Calculated properties

PBEsol ΔSCF on r2SCAN+rVV10 geometries gives a surface Al atom (bonded to H and 3 O; 0.6 Å above the adsorbate-free surface's top heavy atom) beside reacted AlHMe2 (split into CH3Al (on O), H (on Al) and CH3 (on Al)) on pristine (0001) facet of α-phase Al2O3 (coverage 0.73 per nm²) (remark: its lab check passed, but had no case like this; other products may be lower) a core-level Al 2p3/2 binding-energy shift (relative to the substrate's own line) of -0.72 eV. LAK gives Al5W in P6322 (remark: not checked against measurements) a Fermi surface area summed over both spins of 12.6 Å⁻², a mean Fermi velocity of 8.42 ×10⁵ m/s and a density of states at the Fermi level of 0.154 states/(eV atom). ωB97M-V//ωB97X-D3(BJ) predicts that gaseous GaHI (name: hydridoiodogallium) has a Ga 4p share of the orbital emptied by vertical ionization of 31 %, a Ga 4s share of the orbital emptied by vertical ionization of 25 %, a I 5p share of the orbital emptied by vertical ionization of 23 %, a H 1s share of the orbital emptied by vertical ionization of 14 %, a share of the orbital emptied by vertical ionization that lies outside the free atoms' occupied shells of 7 % and a root-mean-square radius of the orbital emptied by vertical ionization of 2.0 Å. DFT-r2SCAN predicts that fcc Ir Σ9 (114)[1-10] symmetrical tilt grain boundary with Mn impurity (one solute atom per 1.25 nm²) (remark: this method missed its lab check) has a segregation energy from a substitutional site in bulk Ir (negative if bound) (most stable site) of -0.34 eV. r2SCAN-D4//ωB97X-D3(BJ) gives gaseous SnMe3(NSi2H6) (name: (disilylamido)trimethyltin) (remark: not checked against measurements) a vertical ionization energy of 8.39 eV and an adiabatic ionization energy of 8.04 eV. DFT-r2SCAN gives a free-standing 1.09 nm thick (112) film of NbP in I41md (10 atomic layers, unlike faces with the top one Nb-terminated, 300 K, current along [11-1]) (remark: not checked against measurements; magnetic here, unlike the bulk, perhaps spuriously; functionals differ widely on its moments) a ballistic conductance per width of 2.99 G₀/nm, a ballistic conductance per cross-sectional area of 0.211 ×10¹⁵ S/m², a ratio to the bulk's ballistic conductance per area of 5.98, a ratio to the bulk's conductivity (at the same constant relaxation time) of 3.33 and a share of the ballistic conductance in the majority spin channel of 61 %. optB88-vdW//r2SCAN+rVV10 predicts that the reaction O-H* + Mo(cht)(CO)3 → O-Mo(CO)3(cht·H)* (Mo(cht)(CO)3 = tricarbonyl(cycloheptatriene)molybdenum) on Cu2O(100) with 5.6 bridging OH per nm² (a model of copper's native oxide) (1.43 nm² cell) (remark: not checked against measurements) has a reaction energy (from the separated reactants to the adsorbed products) of -0.63 eV. rev-vdW-DF2//r2SCAN+rVV10 gives the reaction H2O(g) → OH* + H* (dissociative adsorption) at the two atoms of one dimer (bare As and bare As) on clean β2(2×4) reconstruction of GaAs(001) (the dimer is a top one, 2.55 nm² cell) (remark: r2SCAN+rVV10 missed its lab check on barriers) an activation barrier (from the adsorbed state) of 2.61 eV, a transition-state energy (relative to the separated reactants) of 1.93 eV and a reverse barrier of 0.88 eV. transition-state theory on PBEsol with r2SCAN+rVV10's prefactor predicts that an isolated Mo adatom on a pseudomorphic Ag monolayer on Ru(0001) (remark: not checked against measurements; the added element's arrangement is assumed; only a scale, as the barrier is under 3 kT) has a rate per path of hopping in the easiest direction (25 °C) of 4.1e+11 s⁻¹, a rate per path of hopping in the easiest direction (100 °C) of 5.1e+11 s⁻¹, a rate per path of hopping in the easiest direction (250 °C) of 6.4e+11 s⁻¹ and a rate per path of hopping in the easiest direction (400 °C) of 7.3e+11 s⁻¹. r2SCAN+rVV10 gives the reaction Al-O + H2O → Al-OH + H-O of one molecule with one Al-O bond in amorphous HfAl2O5 network (at one 1.77 Å bond picked as typical, with the attacked Al bonded to 4 O, and the leaving O to 2 Al and 1 Hf at angles of 113° and 142° to the bond) (remark: barely checked against measurements; a learned potential made the glass; other bonds change too; probably about 0.2 eV too low, to judge by coupled cluster on molecules; the search is unsure in glasses with a metal; includes the molecule's move from another atom, where it may react more easily; the attacked bond doesn't fully break; a higher saddle may lie on the way) an activation barrier (from the molecule's lowest state beside the bond) of 0.88 eV. PBE0-D3(BJ)/SMD//B3LYP-D4 predicts that the aqueous cleavage of the Si-N bond of Si(OH)3-NHSiH3 (a cluster model of silicon nitride) by NH3 (3 further explicit waters, etchant at 1 mol/L, associative path) (remark: this method missed its lab check; the change with temperature is unreliable; ωB97M-V's Si-N barriers are far below those from measured etch rates) has a log10 of the Eyring rate per bond in s⁻¹ (80 °C, 1 mol/L of etchant) of -2.1. r2SCAN + a Boltzmann size-effect model predicts that Y2Rh3Ge in R-3m ((11-20) top surface, current in that plane and perpendicular to [1-10-1], single crystal with fully diffuse surfaces) (remark: not checked against measurements; its bulk resistivity comes from a calculation that missed its lab check) has a square-wire resistivity at 295 K (5 nm wide) of 61.1 μΩ cm, a square-wire resistivity at 295 K (10 nm wide) of 45.3 μΩ cm and a square-wire resistivity at 295 K (20 nm wide) of 37.5 μΩ cm. PBE0-D3(BJ) gives the gas-phase reaction AlI3 + H2O → AlI2(OH) + HI (remark: not checked against measurements) a reaction enthalpy at 298 K of 18.3 kJ/mol and a reaction entropy at 298 K and 1 bar of 13 J/(mol K). LAK + Landauer transport predicts that the Σ75 (7-51)[11-2] symmetric tilt grain boundary in bcc W (remark: the same calculation in r2SCAN missed its lab check) has a specific resistance of 1.47 fΩ m², a mean electron reflection probability of 51.4 % and a Landauer conductance per area of 0.3495 ×10¹⁵ S/m². PBE0-D3(BJ)//ωB97X-D3(BJ) gives the gas-phase dissociative electron attachment e⁻ + SiH2Et2 → SiH2Et + C2H5⁻ (remark: not checked against measurements) a thermochemical threshold energy at 0 K of 3.86 eV. transition-state theory on rev-vdW-DF2//r2SCAN+rVV10 predicts that the reaction [C5H9O2]* + Ru(EtCp)2 → EtCp* + [C5H9O2]Ru(EtCp) (Ru(EtCp)2 = bis(ethylcyclopentadienyl)ruthenium) at a full inhibitor layer of pivalic acid (bound by tBuCOOH + OH* → C5H9O2* + H2O; 2.8 per nm²), less one molecule per cell, on a-SiO2 with an OH site density of 4.1 sites/nm² (1.45 nm² cell, gas at 10 Pa) (remark: not checked against measurements; from a constrained structure, not a true saddle; one patch of a glass that a learned potential made; the final products' energy is unknown; the slab has a lower form; with estimated vibrations) has a log10 of the net rate per site in s⁻¹, ignoring competing reactions (150 °C) of -55.1, a log10 of the net rate per site in s⁻¹, ignoring competing reactions (250 °C) of -45.3 and a log10 of the net rate per site in s⁻¹, ignoring competing reactions (350 °C) of -38.5. r2SCAN+rVV10 predicts that the reaction MoCl5 → MoCl4* + Cl* at a full inhibitor layer of bis(dimethylamino)dimethylsilane (bound by SiMe2(NMe2)2 + H* → SiC4H12N* + C2H7N; 1.7 per nm²) on a-HfO2 with an OH site density of 6.7 sites/nm² (1.19 nm² cell) (remark: an unconfirmed saddle; one patch of a glass that a learned potential made) has a reacting Mo-O distance at the transition state of 2.70 Å, a reacting Cl-Hf distance at the transition state of 4.91 Å, a reacting Mo-Cl distance at the transition state of 2.26 Å and a reacting O-Hf distance at the transition state of 2.17 Å. DFT-r2SCAN predicts that wurtzite AlN alloyed with Zn at 8.33% of the metal sites and O at 8.33% of the non-metal sites (stress-free, one quasi-random Al44Zn4N44O4 cell) (remark: the same calculation in r2SCAN+rVV10 missed its lab check) has an optical permittivity perpendicular to c of 4.17 and an optical permittivity along c of 4.36. PBE0-D3(BJ) gives the gas-phase reaction InH2 → InH + H a In-H distance to the leaving ligand in the reactant of 1.758 Å, a total Wiberg-Mayer bond order to the leaving ligand of 0.94, a relaxed force constant of the bond that breaks of 160 N/m, a Bader charge on the leaving ligand in the reactant of -0.36 e and an electronic dissociation energy to unrelaxed fragments of 157 kJ/mol. RPBE on r2SCAN geometries predicts that substitutional B on the Ta site in amorphous Ta4N5 (mean over sites) (remark: not checked against measurements; a learned potential made the glass) has a substitution energy (against bulk B and bulk Ta) of 1.11 eV. non-spin-polarized r2SCAN+rVV10//rev-vdW-DF2 predicts that CH3NCH2(a) → CH2NCH2(a) + H(a) on the Cu(111) facet (remark: the same calculation in rev-vdW-DF2 missed its lab check; these minima needn't be the lowest) has a forward barrier from the local minimum just before the transition state of 0.982 eV and a reverse barrier from the local minimum just after the transition state of 0.552 eV. r2SCAN+rVV10//rev-vdW-DF2 gives the reaction chain-C6* → CCCC* + C2* on Si-terminated IrSi(011) (axes b < a < c) (chain-C6: a chain of bare carbon atoms) (remark: not checked against measurements) a reaction energy (each species adsorbed separately) of 0.42 eV. DFT-r2SCAN gives interstitial Ir in amorphous SiO2 (charge +1, Fermi level at mid-gap, mean over cells' lowest sites) (remark: not checked against measurements; a learned potential made the glass) a solution energy (against bulk Ir) of 5.58 eV and a solution energy (against a free Ir atom) of -1.52 eV. RPBE gives Rh on Si's site paired with one Si vacancy in Rh2Si in Pnma (remark: not checked against measurements) a binding energy (positive if they attract) (Si vacancy and Rh on Si's site) of 0.09 eV. DFT-r2SCAN predicts that brittle cleavage parallel to the (100) crystallographic plane of titanium(IV) oxide in P4_2/mnm (rutile-type structure, cut between atomic planes 0.50 Å apart, with O outermost on both sides) has a traction (at a rigid opening of 1.05 Å) of 18.4 GPa, a traction (at a rigid opening of 1.4 Å) of 11.5 GPa, a traction (at a rigid opening of 1.9 Å) of 5.34 GPa, a traction (at a rigid opening of 2.6 Å) of 1.82 GPa and a traction (at a rigid opening of 3.6 Å) of 0.31 GPa. rev-vdW-DF2 gives 5-layer WSe2 with AbA BcB AbA CaC AcA stacking (sites lettered from the bottom, anions in capitals) (remark: not checked against measurements) a lattice constant (fixed at the lone layer's) of 3.299 Å, an interlayer binding energy (per interface) of 22.64 meV/Å², an electrostatic potential step (vacuum above minus below) of 53.4 mV and an out-of-plane 2D polarization (positive upward) of 0.473 pC/m. DFT-HSE06 gives As on Se's site in alpha-GeSe in Pnma a distance from the As atom to its nearest neighbour, Ge (charge 0) of 2.49 Å, a displacement of the As atom from the lattice site (charge 0) of 0.13 Å, a distance from the As atom to its nearest neighbour, Ge (charge -1) of 2.48 Å and a displacement of the As atom from the lattice site (charge -1) of 0.19 Å. HSE06 on r2SCAN geometries predicts that the (110) antiphase boundary in boron nitride in F-43m (after sliding sideways from the ideal structure, with 10×10²⁰ free holes per cm³) (remark: not checked against measurements; the cell has little or no gap) has a fault energy of 5660 mJ/m². HSE06 (partly with r2SCAN force constants) + T-matrix and Boltzmann transport predicts that Ta on Zn's site in wurtzite ZnO in P63mc (charge +3, no free-carrier scattering, 1e20 defects/cm³) (remark: the same calculation in r2SCAN missed its lab check on dopants that give free carriers) has a mean phonon-defect scattering rate from the mass change alone (1.5 THz) of 5.6 ns⁻¹, a mean phonon-defect scattering rate from the mass change alone (2 THz) of 43 ns⁻¹, a mean phonon-defect scattering rate from the mass change alone (3 THz) of 36 ns⁻¹ and a mean phonon-defect scattering rate from the mass change alone (4 THz) of 28 ns⁻¹. HSE06-D3(BJ)//r2SCAN+rVV10 predicts that the reaction Hf* + 4 F* + 4 Hacac(g) → Hf vacancy + Hf(acac)4(g) + 4 HF(g) at a top Hf atom (originally bonded to already come out onto the surface, 6.3 Å from its site, and has 6 F) on fluorinated monoclinic HfO2(-111) surface at a F coverage of 18.3 nm⁻² (in a rebuilt form of the surface, 1.31 nm² cell) (remark: r2SCAN+rVV10 missed its lab check on which materials etch; the surface has many rebuilt forms, and lower ones may exist; the surface is metastable, as it has a lower form) has an overall reaction energy per atom removed of 2.70 eV. DD-RSH-CAM predicts that a substitutional H impurity at the N site in ordered Ga0.125Al0.875N in Cm (an ordered alloy, on the 4b site with 3 Al + 1 Ga neighbours at a mean 1.90 Å) has a highest stable charge of 2 e and a lowest stable charge of -2 e. ωB97M-V/SMD//B3LYP-D4 with 12 explicit outer waters plus a DLPNO-CCSD(T) correction found without them predicts that the reaction [WO2Cl(OH)(H2O)2](aq) ⇌ [WO2Cl(OH)2(H2O)]⁻(aq) + H⁺(aq) (remark: the same calculation in ωB97M-V/SMD missed its lab check; the method's mean absolute error on like measurements is 1.9 log units) has a pKa at 25 °C of 3.2.